Calculated properties

formula  symmetry  method  formation energy from the elements [eV per atom]
Li2In2GeSe6  Cc  revPBE  -0.68